First-principles data

1. the intermediate in the aqueous cleavage of the Si-N bond of Si(OH)3-NHSi(CH3)3 (a cluster model of SiCN) by HF2⁻, 3 further explicit waters, etchant at 1 mol/L, associative path; at this point: adduct: ωB97M-V/SMD//B3LYP-D4 WBI of the Si–N bond to the leaving group 0.43, intrinsic atomic orbital partial charge on the central silicon atom 1.89 e, q_IAO(leaving N) -0.93 e, Si-F Wiberg bond order (new bond) 0.50
2. the first transition state in the aqueous cleavage of the Si-N bond of Si(NHSiH3)3-NH2 (a cluster model of silicon nitride) by water (helped by ethylenediamine), 3 further explicit waters, etchant at 1 mol/L, associative path; at this point: Si-O forms and H transfer: ωB97M-V/SMD//B3LYP-D4 WBI of the Si–N bond to the leaving group 0.74, intrinsic atomic orbital partial charge on the central silicon atom 1.68 e, q_IAO(leaving N) -0.99 e, Wiberg bond index (WBI) for the incipient Si–O bond 0.41